First-principles data

According to PBEsol+D3, AlB5N3P3 (No. 38) has a calculated direct band gap of 0.477 eV.

At the GGA-PBEsol level, hexagonal LiO shows a static relative permittivity of 9.

According to GLLB-SC, Li2TaNbO6 (R3) (at 6 GPa) has an orientationally averaged effective hole mass (harmonic average) of 3.499 m0.

At the non-SCC DFTB+LJ (tight binding) level, a two-dimensional crystal of MoS2 (uniaxial strain εyy = -0.8%, y in-plane and ⊥ shortest lattice vector) shows a strain energy per atom of 0.864 meV per atom and a uniaxial stress (tension positive) of -1.099 N/m.

At the EAM (force field) level, L10 AuCu (No. 123) shows a G_VRH of 33.52 GPa, an E_Hill of 92.22 GPa, a stiffness matrix element C11 of 193.2 GPa, a stiffness matrix element C12 of 93.80 GPa, a stiffness matrix element C13 of 116.1 GPa and a stiffness matrix element C33 of 118.5 GPa. In experiments on AuCu (fcc, Fm-3m), the Young's modulus is 102.97 GPa (polycrystal).

According to GGA-PBE, In6GaAs7 (No. 160) (+1% (0001) biaxial strain) has a strain along the (0001) plane normal of -0.566 %.

At the PW91 level, NaPt3B (No. 191) shows an E_form of -0.5 eV/atom.

At the GGA-PBEsol level, Al3PBiSb (No. 156) (remark: doubtful) shows a stiffness matrix element C44 of 26.38 GPa, a Poisson's ratio (Voigt–Reuss–Hill average) of 0.308, a speed of sound (longitudinal, polycrystalline) of 4.459 km/s, a vt (polycrystal) of 2.347 km/s and a Debye temperature from elastic constants of 259.5 K.